DFT results

Formula, Space group, System, Method, Remark, Result
the reaction CHCHCHCHCHCHCHCH* + O* → CHCHCHCHCHCHCCH* + OH* on Cu(111), -, -, harmonic transition-state theory on RPBE//rev-vdW-DF2, -, "200 °C forward rate constant per site at unit coverages, log10(k/s⁻¹) 1.8; 300 °C forward rate constant per site at unit coverages, log10(k/s⁻¹) 3.9; 400 °C forward rate constant per site at unit coverages, log10(k/s⁻¹) 5.3; log10 of the reverse rate coefficient in s⁻¹ per surface site at 300 °C, for unit coverages of the reacting species 2.3"
HBr on Si(111) whose top Si atoms each carry one Cl, -, "adsorbed without dissociation, 0.87/nm²", r2SCAN+rVV10, not checked against measurements, adsorption energy (negative if bound) -0.16 eV
a-Si3N4 with an areal density of 4.3 per nm² for NH2 and 4.3 per nm² for NH, -, "reaction [C2H3O2]* + MoO2(acac)2 → acac* + [C2H3O2]MoO2(acac) (MoO2(acac)2 = bis(acetylacetonato)dioxomolybdenum) at a full inhibitor layer of acetic acid (bound by AcOH + NH2* → C2H3O2* + NH3; 4.3 per nm²), less one molecule per cell,, 1.16 nm² supercell", r2SCAN+rVV10, "not checked against measurements; a higher saddle may lie on the way; a structure isn't fully relaxed; from a constrained structure, not a true saddle; its edge-sharing tetrahedra may be unusually reactive; one patch of a glass that a learned potential made; the slab has a lower form", ETS − E(separated reactants) 2.34 eV
Pb2Bi2Te5, P-3m1, DFT-r2SCAN optimised crystal structure, PBEsol + Boltzmann transport with a constant mean free path, "the same calculation in r2SCAN missed its lab check; without dispersion, so weakly bound layers or chains may lie too far apart; its Fermi surface is small, so slight doping could change this greatly; it has a gap, or nearly one, in some functional, so may be no metal; so anisotropic that a polycrystal's value can lie far from the mean", "low-field ordinary Hall constant at 295 K for a field applied along the a direction (positive if hole-like) -36.2 ×10⁻¹⁰ m³/C; weak-field ordinary Hall constant at 295 K for a c-axis field (positive if hole-like) 236 ×10⁻¹⁰ m³/C; 295 K ordinary Hall coeff. (low field, avg. over directions, − for electrons, + for holes) 54.5 ×10⁻¹⁰ m³/C"
amorphous Al2O3 film surface with an areal OH density of 7.2/nm², -, "Mo(CO)6 adsorbed on a full inhibitor layer of methanethiol (bound by MeSH + OH* → CH3S* + H2O; 4.5 per nm²), 1.11 nm² supercell", transition-state theory on ωB97M-V//r2SCAN+rVV10, not checked against measurements; one patch of a glass that a learned potential made; the slab has a lower form; with estimated vibrations, "Ea(molecular desorption, 250 °C) in the Arrhenius rate law 0.65 eV; log10 of the rate coefficient for molecular desorption in s⁻¹ at 150 °C 8.7; log10 of the rate coefficient for molecular desorption in s⁻¹ at 250 °C 10.2; log10 of the rate coefficient for molecular desorption in s⁻¹ at 350 °C 11.2"
gas-phase reaction TiFCl3 → TiCl3 + F, -, -, a collision-limit estimate on ωB97M-V//PBE0-D3(BJ), not checked against measurements, upper limit of log10 k∞ (k∞ in s⁻¹) at 200 °C -39.1; upper limit of log10 k∞ (k∞ in s⁻¹) at 300 °C -29.3; upper limit of log10 k∞ (k∞ in s⁻¹) at 400 °C -22.5
Al, Fm-3m, Se on Al's site at the coherent twin boundary on (111), r2SCAN (VASP), not checked against measurements; the reference site may not be converged; a lower structure may be missing, segregation energy at the site closest to the fault plane (negative = bound) -0.080 eV
Al vacancy on Al/Pt-terminated fluorite PtAl2(110), -, without surface reconstruction, PBEsol, the same calculation in r2SCAN missed its lab check on pure metals' adatoms; this ideal face wouldn't be stable in equilibrium, "migration energy along [-110] 0.84 eV; activation energy for diffusion along [-110] (formation + migration), stoichiometric crystal at 300 °C 2.00 eV; activation energy for migration across [-110] 0.74 eV; E_f + Em, diffusion ⊥ [-110], stoichiometric, 300 °C 1.90 eV"
EI fragmentation pathway BeO + e⁻ → Be⁺ + O + 2e⁻ (gas phase), -, -, ωB97M-V//ωB97X-D3(BJ), not checked against measurements, 0 K thermochemical limit for the reaction 13.51 eV
F at the CSL interface of Ir(111) with two graphene layers, -, "one solute per 0.83 nm² of interface, 13:16 surface-cell match, rotation angle 13.9°, graphene under -0.5% and -0.5% in-plane strain", r2SCAN+rVV10, "the same calculation in r2SCAN missed its lab check; an idealized interface, with no sites tried inside the graphene", Rice-Wang strengthening energy per solute atom (negative if embrittling) with the solute on the graphene fracture surface 1.15 eV; change in the work of separation per area (solute on the graphene fracture surface) 0.22 J/m²
SF4 adsorption complex on clean Mo(110), -, "coverage 0.89 per nm², reacted: split into S (on Mo) and 4 × F (on Mo), 4 S-F bonds opened", vdW-DF2, the same calculation in r2SCAN+rVV10 missed its lab check; other products may be lower, E_ads for reactive adsorption from the gas phase (negative if exothermic) -11.52 eV
decomposition of adsorbed Ru(PF3)2 to adsorbed Ru(PF3) and adsorbed PF3 on the Ru(0001) surface, -, -, RPBE//rev-vdW-DF2, an earlier saddle may be higher, forward activation barrier from the adsorbed reactant 0.31 eV
gaseous NbCp(CO)3, -, -, ωB97M-V//ωB97X-D3(BJ), -, triplet energy relative to the singlet state 7.8 kJ mol⁻¹
"gaseous tricarbonyl(2,3-dimethylbutadiene)ruthenium (Ru(dmbd)(CO)3)", -, "O atom (bonded to C; one of 3 alike), isolated molecule", HSE06 ΔSCF on r2SCAN+rVV10 geometries, "its lab check passed, but lacked some of these elements", O 1s core-electron binding energy (CEBE) relative to vacuum after calibration to a single measured line 539.25 eV; ΔEB(O 1s) relative to O bound to 2 H in H2O(g) -0.65 eV
Sn_S defect in a free-standing 1T-HfS2 monolayer, -, -, HSE06, a further charge may be stable, charge state with the lowest formation energy at midgap EF 2 e; upper end of the range of stable charges 2 e; most negative stable charge state 0.00 e
"Si-N bond breaking by acid hydrolysis (H3O⁺, aqueous) in the Si(CH3)3-NHSiH3 cluster model of SiCN", -, "associative pathway, 3 additional explicit waters, etchant concentration 1 mol/L", LC-ωPBE-D3(BJ)/SMD//B3LYP-D4, this method missed its lab check; ωB97M-V's Si-N barriers are far below those from measured etch rates, "overall free-energy barrier ΔG‡ (25 °C, largest climb from the reactants or any earlier minimum) 36.9 kJ mol⁻¹; log₁₀(k_TST/s⁻¹) per bond (25 °C, [etchant] = 1 M) 6.3"
WO3, P21/c, interstitial Na atom, HSE06, -, nearest-neighbor Na-O distance (charge state +1) 2.34 Å; nearest-neighbor Na-O distance (charge state 0) 2.34 Å
"amorphous mixed oxide of indium, gallium and zinc in the atomic proportions 5:1:6", -, "O atom (neighbours Zn at 1.94 Å (which has 5 O), In at 2.04 Å (6 O), In at 2.18 Å (4 O); 3.98 Å from the defect) at an O vacancy (charge 0; the missing O was bonded to 2 In, 1 Ga and 1 Zn; nearest metals Ga at 1.6 Å, In at 1.8 Å, Zn at 2.3 Å, In at 2.7 Å and In at 3.5 Å), 1 eV broadening applied, energy calibrant: measured ZnO peak", r2SCAN with a full core hole, not checked against measurements; a learned potential made the glass, O K-edge absorption cross section at the 1st of 4 peaks 0.81 Mb; maximum cross-section σ_max of O K-edge absorption peak 2 of 4 0.79 Mb; oxygen K-edge X-ray absorption cross section at peak 3 of 4 0.57 Mb; oxygen K-edge X-ray absorption cross section at peak 4 of 4 0.53 Mb
the reaction SiCl3CH3* → SiCl2CH3* + Cl* on Si-terminated C49-TiSi2(021) (axes a < c < b), -, -, RPBE//rev-vdW-DF2, "the reactant is unbound in this method, so this means little", forward activation barrier from the adsorbed reactant 1.29 eV
non-crystalline In-Ga oxide of metal composition In:Ga = 3:1, -, "In atom (neighbours O at 2.08, 2.18, 2.18 and 2.19 Å; H at 1.92 Å; nearest metal In at 3.09 Å; 1.92 Å from the defect) at an O vacancy holding one H (charge +1; as H on metal; the missing O was bonded to 3 In and 1 Ga; nearest metals In at 2.1 Å, In at 2.4 Å, In at 2.5 Å, Ga at 3.2 Å and Ga at 3.4 Å)", LAK on r2SCAN geometries, "such values missed their lab check, which had only other elements; a learned potential made the glass; includes a lasting rearrangement of the glass", ¹¹⁵In quadrupolar coupling constant C_Q -219 MHz; electric field gradient asymmetry parameter 0.73
InF3(01-12) facet, -, "reaction In(py)2* + 3 F* → In vacancy + InF3(py)2(g) (py = pyridine) at a top In atom (originally bonded to 6 F), 1.17 nm² surface cell", ωB97M-V//r2SCAN+rVV10, not checked against measurements; a state may be metastable; crowded by its periodic images, energy cost of releasing the etch product from the surface into the gas phase 4.06 eV
electron-attachment-induced cleavage of vapor-phase MnI(CO)2 into neutral Mn(CO)2 and the atomic iodine anion, -, -, CCSD(T)//ωB97X-D3(BJ), not checked against measurements; spin-contaminated, 0 K thermochemical limit for the reaction 0.10 eV
"Ir(111), with a quarter layer of O in fcc hollows (2×2)", -, "C atom (in CH3Ga; bonded to 3 H and Ga) of reacted GaMe3 (split into CH3Ga (on Ir) and 2 × CH3 (on Ir)), coverage 0.98 per nm²", RPBE ΔSCF on r2SCAN+rVV10 geometries, not checked against measurements; other products may be lower, "C 1s core-level shift relative to C bonded to 3 H and Ga in gas-phase GaMe3, with the work function of the adsorbate-free surface added -0.29 eV"
TiAl3, I4/mmm, "Ir on Al's site, the lowest of the inequivalent sites", r2SCAN, -, QTAIM atomic charge q(Ir) -3.69 e; local magnetic moment on Ir 0.0 μB; trace of the relaxation volume tensor -2.6 Å³; d_min(Ir-Al) 2.67 Å; d_min(Ir-Ti) 2.82 Å